Calculated properties

crystal & space group & functional & formation energy [eV per atom] \\
\hline
Rh3Mg5 & No. 139 & r2SCAN+rVV10 & -0.4 \\
Zn3BeS4 & R3m & r²SCAN & -1.0 \\